Within DFT-PBEsol, Sn5PbS2Se2Te2 (Amm2) is found to have a V/N of 28 A^3/atom.